DFT results

At the PBEsol level, ordered In0.8Al0.2Sb (space group No. 44) shows a volume per atom of 33.5 Å3/atom.
At the MACE-MPA-0 (machine-learned potential) level, AgZnSbO4 (space group I-4) shows an E_form of -1.13 eV/atom.
At the MEAM (force field) level, zinc-blende aluminium nitride (sheared by +2.4% between the [001] and [110] axes) shows an E(ε) − E(0) of 1.835 meV/atom and a shearing stress (τ) of 2.360 GPa.
At the r2SCAN level, WCa2O5 (space group No. 12) (lattice parameters set to Sr2WO5 values) shows a maximum zone-centre phonon frequency ω_max of the modelled cell of 913.6 cm⁻¹.
At the SevenNet-0 (machine-learned potential) level, GaZr4C2S (space group No. 187) shows an E_form of -1.05 eV/atom.
According to PBEsol, CdCu2SiS2TeSe (space group No. 1) has an E_form of -0.38 eV/atom.
According to PET-OMAD-S (machine-learned potential), ordered Ge0.1Si0.9 (space group No. 82) has an elastic stiffness coefficient c44 of 61.45 GPa, a Poisson's ratio νH in the Hill approximation of 0.257, a theoretical Vickers hardness (Hv, empirical model) of 7.488 GPa, an isotropic aggregate VP of 7.542 km/s, a transverse sound velocity vt of the polycrystalline aggregate of 4.312 km/s and a Debye temperature ΘD from the average sound velocity of 523.2 K.
According to HSE06, NbTaSr2O7 (space group No. 8) (under biaxial strain of -3% in the (001) plane) has a theoretical band gap of 5.85 eV.
At the r2SCAN level, RbCl2 (space group No. 139) shows a volume per atom of 35.3 Å3/atom.
At the PBEsol level, InScTe2 (space group No. 8) shows a volume per atom of 29.2 Å3/atom.
At the SevenNet-0 (machine-learned potential) level, MgH4O2Br2 (space group No. 12) shows an E_form of -1.31 eV/atom.
At the DD-RSH-CAM level, chalcopyrite zinc germanium diarsenide (space group No. 122) shows a theoretical band gap of 1.07 eV. As measured, ZnGeAs2 (I-42d) has a band gap of 1.16 eV (chalcopyrite).
According to PET-OMat-S (machine-learned potential), Sn2Ru (space group No. 140) (under biaxial strain of -1.6% in the (100) plane) has an E(ε) − E(0) of 7.033 meV/atom and an avg. in-plane stress (+ = tension) of -3.626 GPa.
According to PBEsol, InSbTe2 (space group No. 8) has a maximum zone-centre phonon frequency ω_max of the modelled cell of 144.2 cm⁻¹.
At the r2SCAN level, antiperovskite Co3MgC (space group Pm-3m) (remark: doubtful: the run may have ended in a false, metastable or unconverged electronic or spin state) shows a net spin moment of 0.44 μB/atom.
According to PET-OMat-S (machine-learned potential), SnGe4Pb7 (space group No. 156) (remark: without LO-TO splitting) has a highest phonon wavenumber at q = 0 (without LO–TO splitting) of 176 cm⁻¹.